Computed values

## HgCs$_2$Te (Fm$\bar{3}$m)
r2SCAN+rVV10 results
ρ: 5.68 g/cm^3
E$_{hull}$ (compound itself excluded from the hull): 12 meV atom⁻¹
crystal binding energy relative to isolated atoms: 2.14 eV per atom